Simulation summary

lithium niobate in P21/c, uniaxial [100] strain of -2.25%, laterally clamped | PBEsol | ΔE vs. the undeformed cell 1.704 meV per atom | σ (uniaxial, tension positive) -2.020 GPa
ordered CdTe0.25Se0.75 in P-43m | PBEsol (remark: doubtful) | atomic volume 29.7 A^3/atom
ScYN2 in P4/mmm | PBE | atomic volume 13.2 A^3/atom
W in Im-3m | WC | density of states at the Fermi level 0.435 states/eV per atom
Tb4Fe3B6 in C2/m | PBE | cell length a 9.305 Å | unit-cell parameter b 5.335 Å | unit-cell parameter c 7.468 Å | angle between the a and c axes of the conventional cell 105.3 degrees
ordered Ge0.75Si0.25 in Pmn21, uniaxial strain ∥ [001]: -0.75% | Tersoff (force field) | ΔE vs. the undeformed cell 0.573 meV per atom | σ (uniaxial, tension positive) -1.101 GPa
Zn7S4Se3 in R3m, R3m order with 14% unlike pairs | PBE0 | calculated band gap 3.18 eV
MgSnS2, sheet, uniaxial ε = +2% along the shortest lattice translation | LDA | m_e* 0.27 m₀
4H-germanium, under 6 GPa | PBE0 | calculated smallest direct gap 1.457 eV
Zr3CN2 in P-3m1, -0.75% biaxial strain in the (11-20) plane | PET-OMat-S (machine-learned potential) | atomic volume 12.3 A^3/atom
CuScCr2Se6 in R3, on the lattice of CuAlCr2Se6 | HSE06 | calculated band gap 0.00 eV
InAlP2 in P-4m2, +1% uniaxial strain along [001] | PBEsol | cell length a 3.994 Å | unit-cell parameter c 5.718 Å | ρ_calc 3.709 g/cc | average nearest-neighbor distance 2.423 Å | shortest bond length from P to its first coordination sphere 2.388 Å | maximum distance from P to its first-shell neighbors 2.528 Å